Simulation summary

Within rev-vdW-DF2, the reaction cyclo[CCCHCHCH]* → CCHCHCHC* on Si-terminated ZrSi2(021) (axes c < a < b) (remark: not checked against measurements) is found to have a ΔE of reaction with adsorbates at infinite separation of 0.86 eV. Within LDA on r2SCAN+rVV10 geometries, a shorted capacitor of tetragonal (P4mm) PbTiO3 (001) between Pt(001) electrodes (17 cation planes thick, ending in TiO2, fcc Pt strained to fit the film, abrupt single-domain model, with Sn in place of all the outermost cations at its top interface, polarized toward the top interface) (remark: not checked against measurements; carriers spilled into the film in r2SCAN+rVV10, so barriers and fields reflect a pinned band edge, not the interface) is found to have an n-type Schottky barrier shift at the top interface with respect to the stoichiometric case of 1.97 eV.